the reaction Si2H6* → SiH3SiH2* + H* on Si-terminated tetragonal MoSi2(112) precovered with 8.1 Cl per nm², 1.24 nm² cell
functional: r2SCAN+rVV10//rev-vdW-DF2
remark: the same calculation in rev-vdW-DF2 missed its lab check on clean surfaces' barriers; the surface itself rearranges; the layer has a lower arrangement that the search missed; the saddle has no imaginary mode on a rigid slab; the layer rearranges into a higher form than its reference, and a lower one may exist; may include a further rebuilding of the surface
activation barrier from the adsorbed reactant: 0.78 eV

Aurivillius-phase SrBi2Ta2O9 (Cmc21, no. 36), Sc_Ta defect
functional: HSE06
remark: less sure for a partly filled d or f shell; the host's gap is unsure
transition level below conduction band (+2/+1): 2.93 eV
transition level below conduction band (+1/-2): 2.76 eV

silicon-doped zinc blende ZnO, 4.17% of cation sites, with vacancy compensation on 4.17% of cation sites, σ = 0, single SQS configuration, Zn44Si2O48
functional: PBEsol
remark: the same calculation in HSE06 missed its lab check
computed band gap (counting any defect levels): 0.53 eV

Cu (Fm-3m, no. 225), cleavage through a sheet of Mo on Cu sites in the (100) plane, Mo areal density 3.92 nm⁻², i.e. 1 per 4 in-plane primitive cells, uncharged cell, interlayer spacing 1.79 Å at the cut
functional: RPBE on rescaled r2SCAN geometries
remark: not checked against measurements
relaxed work of separation (both faces together): 2.86 J/m²

alpha-Ge, Ga_Ge–P_Ge complex, lowest formation energy configuration for each q
functional: r2SCAN
relaxation volume (charge 0): -4.4 Å³
slope of the formation energy with tensile biaxial strain in the (001) plane (charge 0): 25 meV/%
slope of the formation energy with tensile strain under uniaxial stress along [110] (charge 0): 12 meV/%

second TS in the aqueous Ga-O bond-breaking reaction between H3PO4 and the Ga(OH)2(H2O)-OGa(OH)2(H2O) cluster model of Ga2O3, 3 further explicit waters, etchant at 1 mol/L, a path on which the metal first binds the new group; at this point: Ga-O breaks
functional: B3LYP-D4/C-PCM
Ga-O distance (bond to the leaving group): 2.689 Å
magnitude of the imaginary frequency: 54 cm-1

free-standing rutile (P42/mnm) GeO2(110) slab with 6 cation layers, 2×1, bare film, 2 substitutional N on O sites and 1 O vacancy in each 36 Å² cell, dopants in the surface-most cation layer
functional: r2SCAN+rVV10
remark: not checked against measurements; the k-mesh can miss a band edge
ionisation energy (face near the dopants): 6.88 eV
ionisation energy (far face): 7.20 eV
electron affinity (face near the dopants): 5.81 eV
electron affinity (far face): 6.13 eV
computed band gap (counting any surface states): 1.07 eV

Al (Fm-3m, no. 225), Lomer edge dislocation, Burgers vector 1/2⟨110⟩, line along ⟨110⟩, glide plane (001), core structure: spread on (001), dipole array with cores 42 Å apart
functional: RPBE on PBEsol geometries
remark: not checked against measurements
line energy (core and elastic parts): 0.654 eV/Å

Ge–Si bond cleavage in GeH(OH)2-SiH3 (a cluster model of SiGe) by NH2O⁻ in aqueous solution, plus 3 explicit H2O, etchant conc. 1 M, proceeding associatively
functional: LC-ωPBE-D3(BJ)/SMD//B3LYP-D4
remark: this method missed its lab check; the change with temperature is unreliable; ωB97M-V's barriers for Ge and SiGe are far above those from measured etch rates
log10 of the Eyring rate per bond in s⁻¹ (80 °C, 1 mol/L of etchant): -3.8

Ru2Al3 (I4/mmm, no. 139), Pd diffusion by exchange with a vacancy, starting pair Pd_Al–V_Al, lowest pair with Pd at Ru's site, elemental or spontaneous-vacancy rich limits, no competing compounds
functional: PBEsol on r2SCAN geometries
remark: the same calculation in r2SCAN missed its lab check; an upper bound; diffusion in real samples may be far faster
activation energy of diffusion with equilibrium vacancies (Ru-rich): 2.82 eV
activation energy of diffusion with equilibrium vacancies (Al-rich): 3.94 eV

SiCl4 adsorbed on Si-terminated tetragonal WSi2(112) precovered with 4.0 N(CH3)2 per nm², 1.24 nm² cell
functional: r2SCAN+rVV10//rev-vdW-DF2
remark: the same calculation in rev-vdW-DF2 missed its lab check on clean surfaces
adsorption energy (negative if bound): -0.41 eV
change in adsorption energy from the clean surface (positive if weaker): 0.02 eV

magnesium-doped Hf0.75Zr0.25O2 in the polar Pca2_1 phase, Mg on 3.12% of cation sites with compensating V_O on 1.56% of O sites, zero external stress, single Hf23Zr8MgO63 SQS cell, concerted ferroelectric switching by O migration across the cation layers via Pbcm
functional: PBEsol
remark: not checked against measurements
switching barrier: 152.3 meV per formula unit
energy of the reversed state relative to the start, with the dopants left in place: -1.6 meV per formula unit
spontaneous polarization (half the charge switched along c): 66.2 μC/cm²

a-InGaO (In:Ga = 3:1), O atom (bonded to 4 In; 2.93 Å from the defect) at an O vacancy holding one H (charge +1; as H on metal; the missing O was bonded to 4 In; nearest metals In at 2.2 Å, In at 2.3 Å, In at 2.3 Å, In at 2.4 Å and In at 3.6 Å)
functional: LAK on r2SCAN geometries
remark: such values missed their lab check; a learned potential made the glass
quadrupole coupling C_Q of ¹⁷O: -3.05 MHz

lone Zn adatom at a step of Au(100) whose edge runs along a close-packed row
functional: transition-state theory on r2SCAN+rVV10
remark: this method missed its lab check on barriers; a lower route may have been missed
rate per path of descending the step by a hop (25 °C): 0.14 s⁻¹
rate per path of descending the step by a hop (100 °C): 76 s⁻¹
rate per path of descending the step by a hop (250 °C): 100000 s⁻¹
rate per path of descending the step by a hop (400 °C): 5.6e+06 s⁻¹

reaction Si2H6* → 2 SiH3* on Si-terminated IrSi(011) (axes b < a < c) precovered with 4.4 PF3 per nm², surface cell area 1.57 nm²
functional: harmonic transition-state theory on RPBE//rev-vdW-DF2
remark: only an estimate, as no saddle converged; further bonds break past the saddle; the reactant is unbound in this method, so this means little
log10 of the forward rate constant in s⁻¹ (200 °C): -12.3
log10 of the forward rate constant in s⁻¹ (300 °C): -8.3
log10 of the forward rate constant in s⁻¹ (400 °C): -5.6

Nb6 cluster on Ti(0001), most stable cluster geometry obtained, surface reaction not included
functional: PBEsol
remark: the same calculation in r2SCAN+rVV10 missed its lab check; the program warned about an electronic state; the slab's magnetism may be an artefact
binding energy per atom against isolated adatoms (positive if bound): 0.95 eV
energy to detach one atom as an isolated adatom: 1.14 eV
energy per atom relative to the bulk metal: 0.64 eV
binding energy per atom against free atoms (positive if bound): 7.06 eV
energy to split into adsorbed clusters of 4 and 2 atoms: 1.15 eV
energy to split into adsorbed clusters of 3 and 3 atoms: 0.79 eV